Calculated properties

| crystal | space group | system | functional | remark | result |
|---|---|---|---|---|---|
| GaN | - | complex of a Ge dopant on a Ga site and a Fe dopant on a Ga site, charge 0, spin 2, about C1 symmetry, nucleus: Ga with 4 N at 1.90 to 2.00 Å, 3.17 Å from the atom with the most spin | PBEsol on HSE06 geometries | the isotropic part lacks core polarization | gallium-69 contact hyperfine constant 14.0 MHz; ⁶⁹Ga anisotropic hyperfine parameter b (A∥ = a + 2b) 0.64 MHz |
| ferroelectric orthorhombic (Pca2_1) Hf0.5Zr0.5O2(001) sandwiched between HfN(110) electrodes under short-circuit conditions | - | ordered alloy, 8 cation layers thick, HfN (NaCl structure) strained to the film's in-plane lattice, single-domain state, abrupt interfaces, polarization zero at cubic fluorite | r²SCAN+rVV10 | not checked against measurements | average out-of-plane polar cation–anion displacement in the bulk 0.29 angstrom |
| the aqueous cleavage of the Si-N bond of SiF3-NHSi(NH2)3 (a cluster model of silicon nitride) by HF2⁻ | - | 3 further explicit waters, etchant at 1 mol/L, an alternative to the lowest path found, associative path | PBE0-D3(BJ)/SMD//B3LYP-D4 | this method missed its lab check; ωB97M-V's Si-N barriers are far below those from measured etch rates | activation free energy at 25 °C (largest rise from the reactants or any earlier minimum) 52.1 kJ/mol |
| Cu(acac)2 adsorbed on Al-terminated θ-CuAl2(001) precovered with 2.7 CH3CH(CH2)CH3 per nm² | - | 1.83 nm² cell, acac: acetylacetonate | RPBE//rev-vdW-DF2 | the same calculation in rev-vdW-DF2 missed its lab check on clean surfaces; the surface itself rearranges; the layer rearranges into a higher form than its reference, and a lower one may exist; it may split as it lands; the search may have missed a lower arrangement of the layer | energy of adsorption (negative = exothermic) -0.36 eV |
| Zn-doped wurtzite BeO with Zn on 33.3% of cation sites | - | unstressed, one Be32Zn16O48 SQS, uniform polarity inversion across the flat-layer hexagonal state | DFT (PBEsol) | - | ½ΔP on switching, c-axis component 108.8 μC cm⁻² |
| β-Si3N4(0001) with 6.0 Si-H and 6.0 NH per nm² | - | etch step (*N)2(*NH)SiH + HF(g) + H2O(g) → (*N)2SiHF···*NH2 + H2O(g) (HF adding across the Si-N back bond (to *NH), with H2O as the proton's relay), 1.50 nm² cell | r²SCAN+rVV10 | - | Si-F distance at the transition state (a bond that the reaction forms) 2.01 Å; O-H distance at the transition state (a bond that the reaction forms) 1.05 Å; N-H distance at the transition state (a bond that the reaction forms) 1.41 Å; fluorine–hydrogen separation in the transition state for the bond that breaks 1.41 angstrom; oxygen–hydrogen separation in the transition state for the bond that breaks 1.17 angstrom; transition-state imaginary frequency ν‡ (lower limit) 801 cm⁻¹ |
| amorphous In-Ga-Zn-O (In:Ga:Zn = 1:1:4) | - | Ga atom (neighbours O at 1.85, 1.87 and 1.89 Å; nearest metal Zn at 2.87 Å; 1.76 Å from the defect) with the most spin in its sphere at an O vacancy with one H 2.5 Å away (charge 0; as H on metal; the missing O was bonded to 1 In, 1 Ga and 2 Zn; the metals nearest to the vacant site are Ga at 1.8 Å, Zn at 2.1 Å, In at 2.4 Å, Zn at 2.5 Å and Ga at 3.3 Å) | HSE06 on r²SCAN geometries | a learned potential made the glass; this form is never the stable one in HSE06 | s-orbital spin population in the atom's PAW sphere 0.095 electrons; p component of the local spin magnetization in the PAW sphere 0.110 electrons; spin-up minus spin-down d occupation in the atom's PAW sphere 0.010 electrons |
| Si(100)-(2×1) with two H atoms per dimer, one at each end | - | C atom (in C5H7CuO2; bonded to 3 H and C; one of 2 alike) of the adsorbed product of the step Si-H* + Cu(acac)2 → Si-Cu(acac)* + Hacac, surface coverage 0.85 nm⁻² | HSE06 ΔSCF on r²SCAN+rVV10 geometries | its lab check passed, but had no case like this; the product may have lower forms | C 1s core-level binding energy (CLBE, from the surface's pre-adsorption vacuum level, aligned to one measured peak) 289.66 eV |
| the reaction H2* + O* → OH* + H* on Si-terminated Mo3Si(110) precovered with 14.8 Si per nm² | - | 1.35 nm² cell | harmonic transition-state theory on rev-vdW-DF2 | this method missed its lab check on clean surfaces' barriers; the surface itself rearranges; the layer has a lower arrangement that the search missed; the barrier may be too high, as the path starts above the reactants' lowest state; a lower path, on which other bonds change too, may exist | log10 of the forward rate constant in s⁻¹ at 200 °C, per site at unit coverages -11.8; log10 of the forward rate constant in s⁻¹ at 300 °C, per site at unit coverages -8.2; log10 of the forward rate constant in s⁻¹ at 400 °C, per site at unit coverages -5.6; log10 kb (s⁻¹ per site, unit coverages) at 300 °C -0.3 |
| short-circuited SrIrO3(001)/wurtzite GaN(0001)/SrIrO3(001) capacitor with IrO2-terminated electrodes | - | 8 cation planes thick, cubic perovskite SrIrO3 strained to fit the film, single domain, planes counted from the interface that the polarization points away from | r²SCAN+rVV10 | not checked against measurements; an electrode reconstructed; an interface reacted | local cation–anion polar displacement normal to the interface at cation plane 7 0.64 angstrom; local cation–anion polar displacement normal to the interface at cation plane 8 0.64 angstrom |
| fluorinated monoclinic HfO2(-111), with 18.3 F per nm² | - | reaction Hf(OiPr)3* + F* → Hf vacancy + HfF(OiPr)3(g) at a top Hf atom (originally bonded to 6 F; already out on the surface, 6.3 Å from its lattice site), in a rebuilt form of the surface, 1.31 nm² cell | ωB97M-V//r²SCAN+rVV10 | not checked against measurements; includes a rearrangement of the surface; the surface has many rebuilt forms, and lower ones may exist; the surface is metastable, as it has a lower form | desorption energy of the volatile etch product 3.79 eV |
| bulk Y2O3 | Ia-3 | etch reaction 1/2 Y2O3(s) + 3 HCl(g) + 2 THF(g) → YCl3(THF)2(g) + 1.5 H2O(g) | r²SCAN+rVV10 | - | overall ΔE per removed atom -1.62 eV |
| (100) HfF4 | - | reaction Hf* + 4 F* + 3 Htfac(g) → Hf vacancy + HfF(tfac)3(g) + 3 HF(g) (tfac = trifluoroacetylacetonate) at a top Hf atom (originally bonded to 6 F), periodic surface cell, 1.52 nm² in area | ωB97M-V//r²SCAN+rVV10 | r2SCAN+rVV10 missed its lab check on which materials etch | overall ΔE per removed atom 2.95 eV |
| hydroxylated α-cristobalite SiO2(101) (single silanols, 4.9 OH/nm²) | - | band of the Si-O stretch of O bonded to Si and Y (the higher in wavenumber of 2 such; one mode per cell) at the reacting site before the step Y-O-H* + HfCl4 → Y-O-HfCl3* + HCl (earlier: YCp3 binds at O-H and loses Cp as CpH, then H2O replaces the grafted group's Cp with OH, releasing CpH (twice)), computational cell 1.6 nm² in area | r²SCAN+rVV10 | not checked against measurements; one OH had gained or lost an atom beforehand, which the equation doesn't show; noisy force constants | infrared intensity per cell for polarization perpendicular to the surface 380 km/mol |
| amorphous In-Ga-Zn-O (In:Ga:Zn = 2:3:1) | - | O atom (bonded to 3 Ga; 3.45 Å from the defect) at interstitial H (charge -1; as a hydroxyl; nearest metals Ga at 2.4 Å, Ga at 2.5 Å, In at 2.6 Å, Ga at 2.7 Å and In at 2.9 Å) | LAK on r²SCAN geometries | such values missed their lab check; a learned potential made the glass; it may ionize in a larger cell; metals trap two of the electrons, and in HSE06 such forms are almost never as stable as charge +1 | electric quadrupole coupling constant C_Q of the O-17 nucleus 4.04 MHz |
| m-ZrO2 | - | complex of a Ga dopant on a Zr site and a F dopant on an O site, charge -1, spin 1/2, on the O site with 3 Zr at a mean 2.09 Å, about C1 symmetry, nucleus: O with 1 Ga at 1.92 Å and 2 Zr at 2.01 to 2.11 Å, 1.92 Å from the atom with the most spin | DD-PBE0 on HSE06 geometries | this charge is never the stable one | isotropic hyperfine parameter a for ¹⁷O -63.7 MHz; A_dip(¹⁷O) (A∥ = A_iso + 2A_dip) -7.01 MHz; eQV_zz/h at the ¹⁷O nucleus -1.90 MHz; Voronoi spin population of the atom 0.050 electrons |
| 0/−1 couple of [WOF3(OH)(H2O)] in water | - | - | ωB97M-V/C-PCM//B3LYP-D4 with no outer waters and a literature proton hydration energy | the same calculation in ωB97M-V/SMD missed its lab check | E°_red (vs. SHE) -0.06 V |
| InN(000-1) surface with spectator H adatoms away from the reaction site | - | reaction CH3* + H* → CH4(g) (recombinative desorption) at two neighbouring top atoms (N-CH3 and N-H), H coverage of 3/4 monolayer, surface supercell of 1.30 nm² | HSE06-D3(BJ)//r²SCAN+rVV10 | r2SCAN+rVV10 missed its lab check on barriers; a higher saddle may lie on the way; a spin crossing wasn't calculated; its electronic state is in doubt; the saddle covers only part of the step | activation barrier 4.05 eV; Ea,rev (from adsorbed products) 0.37 eV |
| CH3N(ads) → CH3(ads) + N(ads) on Al/Cu-terminated η2-CuAl(001) in the b < c < a axis setting | - | - | RPBE//rev-vdW-DF2 | - | transition-state energy relative to the adsorbed reactant 1.96 eV |
| the reaction HCl* → Cl* + H* on Si-terminated IrSi(011) (axes b < a < c) precovered with 10.2 P per nm² | - | 1.57 nm² cell | harmonic transition-state theory on optB88-vdW//rev-vdW-DF2 | the same calculation in rev-vdW-DF2 missed its lab check on clean surfaces' barriers; the surface itself rearranges; the layer rearranges into a higher form than its reference, and a lower one may exist; an adsorbed state may be short-lived | log10 kb (s⁻¹ per site, unit coverages) at 300 °C 7.5 |
| amorphous In-Ga-Zn oxide (In:Ga:Zn = 1:4:1) | - | O atom (bonded to 2 Ga and 1 Zn; 3.44 Å from the defect) at an O vacancy (charge +2; the missing O was bonded to 3 Ga; nearest metals Ga at 1.6 Å, Ga at 2.3 Å, Ga at 3.0 Å, Ga at 3.2 Å and Ga at 3.3 Å) | HSE06 on r²SCAN geometries | such values missed their lab check; a learned potential made the glass; includes a lasting rearrangement of the glass | electric quadrupole coupling constant C_Q of the O-17 nucleus 6.38 MHz |
| gaseous Mo(C4H6)(CO)2 | - | name: (butadiene)dicarbonylmolybdenum | CCSD(T)//ωB97X-D3(BJ) | not checked against measurements; a ground state's spin is unsure | adiabatic ionisation potential (AIP) 7.17 eV |
| dmap adsorbed on Al/Ni-terminated NiAl(110) precovered with 2.4 dmap per nm² | - | 1.64 nm² cell, dmap: 1-dimethylamino-2-propoxide | optB88-vdW//rev-vdW-DF2 | the same calculation in rev-vdW-DF2 missed its lab check on clean surfaces; the layer rearranges into a higher form than its reference, and a lower one may exist; the layer has a lower arrangement that the search missed | formation energy w.r.t. CH4(g) + H2O(g) + NH3(g) + H2(g) 3.74 eV |
| rs-AlN with 16.7 cation% In and 16.7 cation% Gd | - | relaxed lattice parameters and positions (zero stress), one Al32In8Gd8N48 SQS, no configurational averaging | r²SCAN+rVV10 | - | ECN(Al) 4.9; average bond length lav of Al 2.022 angstrom; ECN(Gd) 5.7; average bond length lav of Gd 2.357 angstrom; ECN(In) 5.3; average bond length lav of In 2.250 angstrom |
| tetragonal RuO2 | P42/mnm | C at a vacancy trap on the O sublattice, C with 3 Ru neighbors, incl. vacancy formation, μ_C from diamond, μ_O from pure O | r²SCAN+rVV10 on rescaled r²SCAN geometries | not checked against measurements; run without spin, though r2SCAN would give the crystal moments | solution energy E_sol excluding zero-point energy 4.05 eV |
| reaction Ru(cod)(CO)3* → Ru(CO)3* + cod* on Ru(0001) | - | cod: 1,5-cyclooctadiene | harmonic transition-state theory on optB88-vdW//rev-vdW-DF2 | the same calculation in rev-vdW-DF2 missed its lab check on barriers; a ligand is bound by another atom than usual | log10 kb (s⁻¹ per site, unit coverages) at 300 °C -7.0 |
| amorphous In-Zn oxide (In:Zn = 2:1) | - | In atom (bonded to 5 O; 2.81 Å from the defect) at interstitial H (charge -1; as H on metal; nearest metals Zn at 1.6 Å, Zn at 2.2 Å, Zn at 2.7 Å, In at 2.8 Å and Zn at 3.0 Å) | HSE06 on r²SCAN geometries | such values missed their lab check, which had only other elements; a learned potential made the glass; usually not the lowest form at this charge; includes a lasting rearrangement of the glass | ¹¹⁵In C_Q 366 MHz |
| GaN (P63mc) at a doping level of 2.7×10²¹ cm⁻³ (6.25% substitution of N by Cl) | - | periodically repeated neutral dopants, lattice constants fixed at the undoped r2SCAN values, no SOC | TASK on r²SCAN geometries | not checked against measurements; the structure may be peculiar to so small a cell; one dopant per cell can't show mixed charge states | number of itinerant carriers in the host bands per dopant 0.00 |
| NbN | P-6m2 | F migration by the interstitial mechanism, in the fastest direction, along [001], under 1 bar each of HF and H2, as if the solution stayed dilute and no compound formed | r²SCAN + harmonic transition-state theory | not checked against measurements | log₁₀[Φ/(atoms m⁻¹ s⁻¹)] at 100 °C -67.7; log₁₀[Φ/(atoms m⁻¹ s⁻¹)] at 400 °C -29.8; log₁₀[Φ/(atoms m⁻¹ s⁻¹)] at 800 °C -12.1 |
| m-HfO2(-111) fluorinated to 18.3 F atoms/nm² | - | one impact of a neutral 25 eV Ar atom, incident at 30° from the normal, on a line that passes 1.72 Å from F 1.0 Å above the top and 1.09 Å from Hf 0.5 Å below the top, slab at 0 K | r²SCAN molecular dynamics | one trajectory, not a mean | max. Ar depth relative to the highest host atom (positive below, negative above) -1.04 angstrom; smallest projectile–F internuclear distance during the collision 1.72 angstrom; smallest projectile–Hf internuclear distance during the collision 1.88 angstrom; smallest projectile–O internuclear distance during the collision 2.16 angstrom; maximum O recoil energy in the slab 0.72 eV; maximum Hf recoil energy in the slab 1.59 eV |
| (Sr, W) co-doped monoclinic HfO2 (P21/c) with 3.12% Sr and 3.12% W on the cation sites | - | relaxed lattice parameters and positions (zero stress), one Hf30SrWO64 SQS, no configurational averaging | DFT (PBEsol) | not checked against measurements | average high-frequency dielectric constant ε∞ 5.03 |
| a free-standing (001) film of 6 cation layers cut from monoclinic (P21/c) Hf0.5Zr0.5O2 | - | Hf and Zr in alternate planes, 2×1 cell, bare, doped with 1 Ge for Hf per 53 Å² cell, dopants in the outermost cation layer at the face with the lower vacuum level before doping | r²SCAN+rVV10 | this method missed its lab check; includes a lasting rearrangement of the host | Ge segregation energy relative to the film center, negative when favorable -1.027 eV per Ge |